Computed values

When MgZn2Se3 [Cmc21, #36] is calculated with HSE, the least vertical distance from the electrons' band to the next, near its edge, in HSE06, up to 5 eV is 0.98 eV.

When Mg2Al2S5 [P-3m1, #164] is calculated with HSE, the least vertical distance from the electrons' band to the next, near its edge, in HSE06, up to 5 eV is 0.01 eV.

We ran HSE on Sr2Zn3O5 [Amm2, #38] (carriers: both) and found that its least vertical distance from the electrons' band to the next, near its edge, in HSE06, up to 5 eV is 2.72 eV, its hole mass in HSE06, in the lightest direction is 2.81 mₑ, its hole mass in HSE06, in the heaviest direction is 6.65 mₑ, its assured density-of-states mass of the holes in HSE06 is 3.82 mₑ, its complexity factor of the holes in HSE06 is 3.1 and its assured complexity factor of the holes in HSE06 is 1.4.

When SmZnAsO [P4/nmm, #129] is calculated with HSE (remark: without spin-orbit coupling), the least vertical distance from the electrons' band to the next, near its edge, in HSE06, up to 5 eV is 0.00 eV.

We ran HSE on Ag2InGaSe4 [I-4, #82] and found that its least vertical distance from the electrons' band to the next, near its edge, in HSE06, up to 5 eV is 2.16 eV.

When Tl2BeCl4 [P21/m, #11] is calculated with HSE, the least vertical distance from the electrons' band to the next, near its edge, in HSE06, up to 5 eV is 0.13 eV.

When Tl2HgSnSe4 [I-42m, #121] is calculated with HSE, the least vertical distance from the electrons' band to the next, near its edge, in HSE06, up to 5 eV is 1.15 eV.

We ran HSE on C2N2 [Pbca, #61] and found that its least vertical distance from the electrons' band to the next, near its edge, in HSE06, up to 5 eV is 0.16 eV and its mean mass of the heavier carrier in HSE06 is 3.69 mₑ.

When CoPSe [Pbca, #61] is calculated with HSE, the least vertical distance from the electrons' band to the next, near its edge, in HSE06, up to 5 eV is 0.16 eV and the mean mass of the heavier carrier in HSE06 is 1.10 mₑ.

We ran HSE on Cu2ZnGeTeS3 [Cm, #8] and found that its least vertical distance from the electrons' band to the next, near its edge, in HSE06, up to 5 eV is 1.22 eV.

When KZnAs [P-6m2, #187] is calculated with HSE, the least vertical distance from the electrons' band to the next, near its edge, in HSE06, up to 5 eV is 1.75 eV.

We ran HSE on Hg2SnSe4 [I-4] and found that its least vertical distance from the electrons' band to the next, near its edge, in HSE06, up to 5 eV is 1.96 eV.